Simulation summary

quartz (SiO<sub>2</sub>) [P3<sub>2</sub>21, #154], N<sub>O</sub>-P<sub>Si</sub> pair, charge -1, spin 1/2, about C1 symmetry, nucleus: P with 1 N at 1.56 Å and 3 O at 1.65 to 1.79 Å, part of the defect and with the most spin by r2SCAN on HSE06 geometries (remark: this charge is never the stable one; the isotropic part lacks core polarization) -> isotropic hfcc a(³¹P) 2811 MHz, anisotropic part of the ³¹P hyperfine tensor, (A∥ − a<sub>iso</sub>)/2 136 MHz
zinc-blende GaP, V<sub>Ga</sub>-V<sub>P</sub> pair, charge +2, spin 1, about Cs symmetry, nucleus: P with 3 Ga at 2.35 to 2.36 Å, with the most spin by HSE06 (remark: the isotropic part lacks core polarization) -> isotropic hfcc a(³¹P) 233 MHz, anisotropic part of the ³¹P hyperfine tensor, (A∥ − a<sub>iso</sub>)/2 92.9 MHz
ZB InP, V<sub>P</sub> center, charge 0, spin 1/2, about D2d symmetry, nucleus: P with 4 In at 2.56 Å, 6.54 Å from the atom with the most spin, mean of 8 alike by HSE06 (remark: this charge is never the stable one; a mean over unlike nuclei or directions; the isotropic part lacks core polarization) -> isotropic hfcc a(³¹P) 16.9 MHz, anisotropic part of the ³¹P hyperfine tensor, (A∥ − a<sub>iso</sub>)/2 2.15 MHz
beta-Si<sub>3</sub>N<sub>4</sub>, P<sub>Si</sub>-P<sub>Si</sub> pair, charge -1, spin 1/2, about C1 symmetry, nucleus: P with 4 N at 1.54 to 1.70 Å, part of the defect, 4.57 Å from the atom with the most spin by HSE06 (remark: this charge is never the stable one; the isotropic part lacks core polarization) -> isotropic hfcc a(³¹P) -0.23 MHz, anisotropic part of the ³¹P hyperfine tensor, (A∥ − a<sub>iso</sub>)/2 0.27 MHz
4H-SiC, P<sub>Si</sub>-V<sub>Si</sub> pair, 4H polytype, charge 0, spin 3/2, on the hexagonal site of Si and the quasi-cubic site of Si, about Cs symmetry, nucleus: P with 4 C at 1.75 to 1.84 Å, part of the defect, 4.91 Å from the atom with the most spin by PBEsol on HSE06 geometries (remark: the isotropic part lacks core polarization; in a test radical the isotropic part was over 25% off the all-electron value) -> isotropic hfcc a(³¹P) -10.9 MHz, anisotropic part of the ³¹P hyperfine tensor, (A∥ − a<sub>iso</sub>)/2 -0.19 MHz